crystal	symmetry	case	functional	volume [Å³ per atom]
Be3Ti	R-3m	+0.8% uniaxial strain along [11-20]	CHGNet 0.3.0 (machine-learned potential)	10